According to r2SCAN, NiF3 (space group Fd-3m, cubic) has a mean atomic volume of 15 Å3/atom. At the PBEsol level, NaPdAl4As2 (space group R-3m, rhombohedral) shows a mean atomic volume of 20 Å3/atom. At the r2SCAN level, SbN (space group P6_3mc, hexagonal) shows a mean atomic volume of 22 Å3/atom. At the r2SCAN level, ordered Ga0.5Al0.5F3 (space group C2/m, monoclinic) shows a mean atomic volume of 13 Å3/atom.